DFT results

compound & symmetry & case & method & remark & result \\
\hline
tetragonal V₄Pd₅ intermetallic & I4/mmm & (001) slab, 3.7 Å thick film & r2SCAN & - & specific surface energy 1.9 J m-2 \\
monoclinic RbSO₂H & C2/m & N atom occupying an O lattice site (site 2 of 3), 1 in every 16 substituted & PBEsol & - & substitution energy 4.9 eV \\
tetragonal Cd₅Se₃Te₂ & I4̄m2 & neutral Cd vacancy defect (site 1 of 3), 30-atom cell, chemical potentials of the pure elements & r2SCAN & doubtful: it includes the strain energy of another functional's geometry & formation enthalpy 2.8 eV \\
tetragonal Ag₇Cu₃ intermetallic & P4/mmm & - & MACE-MPA-0 (machine-learned potential) & - & V/N 16 Å3/atom \\
cubic perovskite SrFeO3 & Pm-3m & Rh substituting for Fe, 12.5% Rh & r2SCAN & doubtful & density of electronic states g(E) within roughly 0.4 eV on either side of the Fermi level 0.201 states/eV per atom; spin polarization around the Fermi energy -13.34 %; net spin magnetic moment per cell 28.66 μB; largest on-site spin moment 3.397 μB \\
SrBeSbH & P3m1 & (11-20) surface, 8.4 Å film & HISS+SOC & - & electron affinity 2.8 eV \\
trigonal Ru₄RhNi intermetallic & P3m1 & (112̄0) slab, 8.0 Å thick film & r2SCAN+rVV10 & - & density of electronic states g(E) within roughly 0.2 eV on either side of the Fermi level 1.445 states/eV per atom \\
cubic francium cadmium chloride (FrCdCl₃) & Pm3̄m & neutral Cd self-interstitial, cell size N_atoms = 40 & HSE06 & - & calculated largest eigenvalue gap in the neighborhood of the Fermi level 2.934 eV; calculated energy of the lowest unoccupied state relative to the highest occupied state 0.000 eV \\
CeAl & Cmcm & (110) surface, 14.4 Å film & PBEsol & - & specific surface energy 1.3 J m-2 \\
Ba3Hf2VO9 & P-3m1 & - & HSE06 & doubtful & density of electronic states g(E) within roughly 0.4 eV on either side of the Fermi level 0.000 states/eV per atom \\
monoclinic sodium manganese oxide (NaMn₃O₆) & C2/m & (010) slab, 12.6 Å thick film & SOGGA & - & WF 4.5 eV \\
monoclinic barium tin telluride (BaSn₂Te₃) & C2/c & - & PBEsol & - & formation energy from the elements -0.7 eV per atom \\